DFT results

silicon, complex formed by a substitutional Al impurity and H in an interstitial position, charge 0, Cs symmetry, local vibrational mode: the 2nd highest of 2 by r2SCAN (remark: less sure, as it changed much in a smaller cell) => ω$_{harm}$ 762 cm⁻¹, harmonic LVM frequency ω after D-for-H substitution at the defect 591 cm⁻¹, ω$_{harm}$ (²⁸Si → ³⁰Si at one Si 1.51 Å from defect H) 760 cm⁻¹
quartz (silica) (P3$_2$21, trigonal), complex formed by Si-site C and Si-site Zr, charge 0, C1 symmetry, local vibrational mode: the 2nd highest of 5, mainly a stretch of O-C, in a phonon gap by PBEsol at r²SCAN's lattice (remark: its lab check passed, but had no case like this; the structure may be metastable in r2SCAN) => ω$_{harm}$ 1004 cm⁻¹